Calculated properties

r²SCAN+U run on CaPd3V4O12 (R-3) finished: permittivity at 633 nm (ε1) = 5.9, permittivity at 633 nm (ε2) = 5.0
r²SCAN run on Ti2RuZn (P4/mmm) finished: permittivity at 633 nm (ε1) = 2.3, permittivity at 633 nm (ε2) = 28
r²SCAN run on IrAgZn2 (P4/mmm) finished: permittivity at 633 nm (ε1) = -2.2, permittivity at 633 nm (ε2) = 11
r²SCAN run on BaLa8Co4 (I4/m) finished: permittivity at 633 nm (ε1) = -4.9, permittivity at 633 nm (ε2) = 20
r²SCAN run on Pd8AgAl2 (Immm) finished: permittivity at 633 nm (ε1) = -7.5, permittivity at 633 nm (ε2) = 20
r²SCAN run on LiCo5S8 (F-43m) finished: permittivity at 633 nm (ε1) = 8.3, permittivity at 633 nm (ε2) = 10
r²SCAN run on PdSe2 (Pbcn) finished: permittivity at 633 nm (ε1) = -3.4, permittivity at 633 nm (ε2) = 14
r²SCAN run on TiRhZn (P-3m1) finished: permittivity at 633 nm (ε1) = -1.9, permittivity at 633 nm (ε2) = 21
r²SCAN run on In8Ga (I4/mmm) finished: permittivity at 633 nm (ε1) = -43, permittivity at 633 nm (ε2) = 17
r²SCAN run on Ca3ZnIn12 (P4/mmm) finished: permittivity at 633 nm (ε1) = -32, permittivity at 633 nm (ε2) = 17
r²SCAN+rVV10 run on SnBiSb (P3m1) finished: permittivity at 633 nm (ε1) = -37, permittivity at 633 nm (ε2) = 8.9
r²SCAN run on Sc4MgCu2Au (R-3m) finished: permittivity at 633 nm (ε1) = -1.5, permittivity at 633 nm (ε2) = 12
r²SCAN run on PrRh6Ge4 (P-6m2) finished: permittivity at 633 nm (ε1) = 1.4, permittivity at 633 nm (ε2) = 22
r²SCAN run on Y3Ir2PtSn3 (P-62m) finished: permittivity at 633 nm (ε1) = 4.9, permittivity at 633 nm (ε2) = 17
r²SCAN run on La5PdGe2 (Pbam) finished: permittivity at 633 nm (ε1) = -0.49, permittivity at 633 nm (ε2) = 17
r²SCAN run on ordered Hf0.5Ti0.5Zn2 (F-43m) finished: permittivity at 633 nm (ε1) = -4.0, permittivity at 633 nm (ε2) = 19
r²SCAN run on Ba2AuZn3In4 (P-4m2) finished: permittivity at 633 nm (ε1) = -7.8, permittivity at 633 nm (ε2) = 17
r²SCAN run on Sr2Au4InSi3 (P-4m2) finished: permittivity at 633 nm (ε1) = -1.2, permittivity at 633 nm (ε2) = 16
r²SCAN run on MoRh5Zn4 (P4/mmm) finished: permittivity at 633 nm (ε1) = -3.1, permittivity at 633 nm (ε2) = 21
r²SCAN run on VCoIrAl (F-43m) finished: permittivity at 633 nm (ε1) = 27, permittivity at 633 nm (ε2) = 13
r²SCAN run on Sr2Cu3AgGe4 (P-4m2) finished: permittivity at 633 nm (ε1) = -9.7, permittivity at 633 nm (ε2) = 8.5
r²SCAN run on CaLaB12 (Fm-3m) finished: permittivity at 633 nm (ε1) = 6.2, permittivity at 633 nm (ε2) = 0.83
r²SCAN run on SrRu2Sn3 (Cmcm) finished: permittivity at 633 nm (ε1) = -0.15, permittivity at 633 nm (ε2) = 11
r²SCAN run on NbV2Mo (P4/mmm) finished: permittivity at 633 nm (ε1) = 1.1, permittivity at 633 nm (ε2) = 29